DFT results

| crystal | space group | method | result | experimental value |
|---|---|---|---|---|
| orthorhombic U2O2Cl5 | #65 | HSE06 | calculated smallest direct gap 1.34 eV | - |
| elpasolite Cs2LiYBr6 | - | HSE06 | calculated smallest direct gap 5.28 eV; calculated E_gap with SO coupling 5.16 eV; calculated lowest direct energy gap with spin–orbit effects 5.16 eV | band gap 5.7 eV |
| monoclinic Fe5(PO4)2(P2O7)2 | #4 | HSE06 | calculated smallest direct gap 1.04 eV | - |
| monoclinic Rb2KUS4 | #10 | HSE06 | calculated smallest direct gap 2.34 eV | - |
| Sr3Si2As4 | C2/c | HSE06 | calculated smallest direct gap 1.49 eV; calculated E_gap with SO coupling 1.47 eV | - |
| monoclinic Cu2HfTe2Se | #12 | HSE06 | calculated smallest direct gap 0.82 eV; calculated E_gap with SO coupling 0.37 eV; calculated lowest direct energy gap with spin–orbit effects 0.73 eV | - |
| rhombohedral RbRh(SeO4)2 | #148 | HSE06 | calculated smallest direct gap 3.89 eV; calculated E_gap with SO coupling 3.86 eV | - |
| UAm2N4 | Pbam | HSE06 | calculated smallest direct gap 1.65 eV | - |
| monoclinic C4H14Br2N2 | #14 | HSE06 | calculated smallest direct gap 6.23 eV; calculated E_gap with SO coupling 6.07 eV | - |
| MnPa2SeS4 | C2/m | HSE06 | calculated smallest direct gap 0.71 eV | - |
| monoclinic CsLiSO4 | - | HSE06 | calculated smallest direct gap 7.29 eV; calculated E_gap with SO coupling 7.25 eV | - |
| Cs2CO3 | P63/mmc | r2SCAN | calculated smallest direct gap 3.80 eV | - |